Li2Ir in P6/mmm; GGA-PBEsol; net magnetic moment 0.00 μB/atom
SrTc₂Ge₂ in Imma, #74; r²SCAN; net magnetic moment 0.00 μB/atom
WS2 in R3m; HSE06+D3; net magnetic moment 0.00 μB/atom
Ca4FeAl5Si6O24(OH)2 in Pm; r2SCAN+U; net magnetic moment 0.00 μB/atom
LiAgCl2 in R-3m; r2SCAN+rVV10; net magnetic moment 0.00 μB/atom
Ta₁₀Ga₅GeC₂ in P1, #1; r²SCAN; net magnetic moment 0.00 μB/atom
Mg3TiNi2 in Fd-3m; r²SCAN; net magnetic moment 0.00 μB/atom
Be2Ga4Sn2SiO14 in P31; HSE; net magnetic moment 0.00 μB/atom
LuTi₂B₄C in R3̄m, #166; r²SCAN; net magnetic moment 0.00 μB/atom
Th₄OsCSb₂ in P3̄m1, #164; r²SCAN; net magnetic moment 0.00 μB/atom
Fe₅O₆ in P2₁, #4; r2SCAN+U; net magnetic moment 0.36 μB/atom
Al₁₀As₄S₉ in R3, #146; r2SCAN+rVV10; net magnetic moment 0.00 μB/atom
TiO in P-62m; r2SCAN+U; net magnetic moment 0.00 μB/atom
SbAsSe₃ in P3m1, #156; r2SCAN+rVV10; net magnetic moment 0.00 μB/atom
niobium disulphide in P6₃mc, #186; rev-vdW-DF2; net magnetic moment 0.00 μB/atom
Rb₃Ag₂GaS₄ in Pna2₁, #33; r2SCAN+rVV10; net magnetic moment 0.00 μB/atom
V7Fe17Ga4Al4 in I4mm; r²SCAN; net magnetic moment 0.00 μB/atom
PbPt₂GaAl₃O₁₁ in P6₃mc, #186; r²SCAN; net magnetic moment 0.00 μB/atom
BeGa₂GeN₄ in Pmn2₁, #31; HSE; net magnetic moment 0.00 μB/atom
ScTiN₂ in P4/nmm, #129; r2SCAN+rVV10; net magnetic moment 0.00 μB/atom
Y₆Al₂C in Fm3̄m, #225; r²SCAN; net magnetic moment 0.00 μB/atom
Ru₂VSi in P4/mmm, #123; r²SCAN; net magnetic moment 0.00 μB/atom
CsAg₂As in I4₁/amd, #141; HSE06+D3; net magnetic moment 0.00 μB/atom
Sr₂AlRhO₆ in P6₃/mmc, #194; r²SCAN; net magnetic moment 0.20 μB/atom